Calculated properties

Q: What does r2SCAN-D4/SMD//B3LYP-D4 give for the Ti-N bond-breaking reaction in wet etching of an oxidized titanium nitride surface (modeled as the cluster Ti(OH)3-NH2) by aqueous HF2⁻ (3 additional explicit water molecules, 1 M etchant, pathway in which the metal first binds the incoming group) (remark: this method missed its lab check; includes the metal's uptake of water; the metal may hold too few waters)?
A: The Gibbs free energy of the product complex relative to the separated reactants at 25 °C is -62.2 kJ/mol.

Task: estimate the ωB97M-V/C-PCM//B3LYP-D4 result for H2SO4-assisted hydrolysis of the Si–O bond in the SiO2 cluster model Si(OSiH3)(OH)2-OSiH3 in aqueous solution (1 M pre-complexed etchant, +3 explicit H2O, associative route) (remark: this method missed its lab check).
Answer: Gibbs free energy of the product complex relative to the separated reactants at 25 °C 43.6 kJ/mol

Task: estimate the PBE0-D3(BJ)/SMD//B3LYP-D4 result for aqueous-phase silicon–nitrogen bond scission by two HF in silicon nitride modeled as the SiF3-NHSiH3 cluster (1 M pre-complexed etchant, +3 explicit H2O, associative route) (remark: this method missed its lab check).
Answer: Gibbs free energy of the product complex relative to the separated reactants at 25 °C -63.5 kJ/mol

Task: estimate the ωB97M-V/SMD//B3LYP-D4 result for the reaction of the HF2⁻ anion with Si(OH)3–OSi(OH)3 (model compound for SiO2) that cleaves the Si–O linkage in water (microsolvated by 3 extra waters, 1 mol/L etchant, associative route) (remark: this method missed its lab check).
Answer: Gibbs free energy of the product complex relative to the separated reactants at 25 °C -3.3 kJ/mol

Task: estimate the ωB97M-V/C-PCM//B3LYP-D4 result for the aqueous reaction of H3PO4 with Si(NH2)(OH)2–NH2 (a molecular model of silicon nitride) to cleave the Si–N linkage (microsolvated by 3 extra waters, 1 mol/L etchant, associative route) (remark: this method missed its lab check).
Answer: Gibbs free energy of the product complex relative to the separated reactants at 25 °C -93.3 kJ/mol

Q: What does ωB97M-V/SMD//B3LYP-D4 give for the aqueous cleavage of the Si-Si bond of SiH3-SiH3 (a cluster model of silicon) by F⁻ with NH4⁺ (3 further explicit waters, etchant at 1 mol/L, its parts already together, associative path) (remark: this method missed its lab check)?
A: The Gibbs free energy of the product complex relative to the separated reactants at 25 °C is -41.2 kJ/mol.

Q: What does PBE0-D3(BJ)/SMD//B3LYP-D4 give for the aqueous cleavage of the Si-Si bond of Si(SiH3)2(OH)-SiH3 (a cluster model of silicon) by NH2O⁻ (3 further explicit waters, etchant at 1 mol/L, associative path) (remark: this method missed its lab check)?
A: The Gibbs free energy of the product complex relative to the separated reactants at 25 °C is -74.4 kJ/mol.

Task: estimate the ωB97M-V/C-PCM//B3LYP-D4 result for the breaking of the Nb-O bond in a cluster model of Nb2O5, NbO(OH)2-ONbO(OH)2, on reaction with HCl in the aqueous phase (extra explicit H2O: 3, etchant: 1 mol/L, preassociated, pathway: metal binds incoming ligand first) (remark: this method missed its lab check; includes the metal's uptake of water; the metal may hold too few waters; forms with a further bridge, which can be much lower, were left out).
Answer: Gibbs free energy of the product complex relative to the separated reactants at 25 °C -22.8 kJ/mol

Task: estimate the DLPNO-CCSD(T)/CBS//B3LYP-D4 plus ωB97M-V/SMD solvation result for the wet-etch reaction in which aqueous OH⁻ breaks the Si-Si bond of silicon modeled as a SiH2(OH)-SiH2OH cluster (microsolvated by 3 extra waters, 1 mol/L etchant, associative route) (remark: this method missed its lab check).
Answer: Gibbs free energy of the product complex relative to the separated reactants at 25 °C -140.8 kJ/mol

Q: What does PBE0-D3(BJ)/SMD//B3LYP-D4 give for the aqueous cleavage of the Si-O bond of SiF3-OB(OH)2 (a cluster model of borosilicate glass) by H3PO4 (3 further explicit waters, etchant at 1 mol/L, associative path) (remark: this method missed its lab check)?
A: The Gibbs free energy of the product complex relative to the separated reactants at 25 °C is 13.9 kJ/mol.

Task: estimate the ωB97M-V/C-PCM//B3LYP-D4 result for the wet-etch reaction in which aqueous NH2O⁻ breaks the Si-Si bond of silicon modeled as a Si(OH)3-SiH3 cluster (microsolvated by 3 extra waters, 1 mol/L etchant, associative route) (remark: this method missed its lab check).
Answer: Gibbs free energy of the product complex relative to the separated reactants at 25 °C -123.8 kJ/mol

Task: estimate the ωB97M-V/SMD//B3LYP-D4 result for the aqueous cleavage of the Si-N bond of Si(NH2)3-NHSiH3 (a cluster model of silicon nitride) by H2O2 (keeping its O-O bond) (microsolvated by 3 extra waters, 1 mol/L etchant, associative route) (remark: this method missed its lab check).
Answer: Gibbs free energy of the product complex relative to the separated reactants at 25 °C -38.7 kJ/mol